Computed values

| crystal | symmetry | system | measured | functional | remark | result |
|---|---|---|---|---|---|---|
| AuLiBrI | P3m1 | - | - | PBE+D3 | - | mean atomic volume 27.2 Å3/atom |
| Ti2HfCN2 | P3m1, trigonal | biaxial ε∥ = -1%, (0001) plane | - | PBE | - | cell parameter a 3.084 angstrom; cell parameter along the c axis 7.622 angstrom; mass per unit volume 8.311 g/cm³; avg. NN distance rNN 2.163 angstrom; shortest C–neighbor distance in the first coordination shell 2.157 angstrom; maximum first-shell C–neighbour separation r_max 2.236 angstrom |
| Ni5Li4Ga | P4/m, tetragonal | - | - | LDA | doubtful | density of states N(E) averaged over approximately EF ± 0.2 eV 0.508 states/eV per atom |
| TaSi5Ge6 | P-4m2 | - | - | PBEsol | - | mean atomic volume 21.8 Å3/atom |
| MoW3Se6Te2 | - | ultrathin sheet, uniaxially strained in-plane by +1%, normal to a shortest lattice vector | - | PBE | doubtful | CBM depth below vacuum 3.41 eV |
| GeSn2N4 | P21/m | - | - | PBEsol | - | mean atomic volume 15.2 Å3/atom |
| silicon(IV) oxide | Pna21, orthorhombic | - | SiO2 (phase not stated): band gap 9.0 eV (indirect) | optB88-vdW | - | theoretical VBM–CBM gap 5.91 eV |
| KTaS3 | R3m, rhombohedral | - | - | TPSS | - | hole effective mass (harmonic mean over directions) 0.677 m_e |
| Mo2GaC | P63/mmc, hexagonal | constrained to the Nb2GaC lattice | unstrained Mo2GaC (MAX phase, P63/mmc): band gap 0 eV (a metal, no gap) | rVV10 | - | theoretical VBM–CBM gap 0.00 eV |
| CuSnO2 | - | ultrathin sheet, in-plane εxx = εyy = +1.5% | - | PBEsol | - | avg. NN distance rNN 2.019 angstrom; thickness d from the bottommost to the topmost atom 1.473 angstrom; shortest Cu–neighbor distance in the first coordination shell 1.944 angstrom; maximum first-shell Cu–neighbour separation r_max 1.944 angstrom |
| PtFeNi6 | Fm-3m | +1.5% biaxial strain in the (001) plane | - | LDA (VWN) | - | density of states N(E) averaged over approximately EF ± 0.2 eV 1.183 states/eV per atom; spin polarisation in the vicinity of the Fermi level -66.77 %; largest atomic spin magnetic moment 2.944 μ_B |
| CoNiCu2 | Imm2, orthorhombic | +3% axial strain along [001] at fixed cross-section | - | PBE | - | net magnetization 0.50 μ_B/atom |